First-principles data

## Ta2CuCo3Al3 (Amm2, no. 38)
DFT-r2SCAN results
remark: doubtful: the cell and its end members may not have kept one structure
energy relative to the composition-weighted average of CuCoAl and TaCoAl in their P-62m forms: 14.14 meV per atom